Q: What does RPBE give for P diffusion in bulk hcp Ru (remark: the same calculation in r2SCAN missed its lab check)?
A: The Q (formation + migration) is 3.35 eV.

Task: estimate the PBEsol result for O diffusion along the Σ19 (116)[1-10] symmetric tilt grain boundary in bcc Mo (remark: the same calculation in r2SCAN missed its lab check).
Answer: Q = E_f + E_m along [1-10] (E_f = 0 if no defect must form) 0.69 eV and Q = E_f + E_m along [33-1] (E_f = 0 if no defect must form) 2.55 eV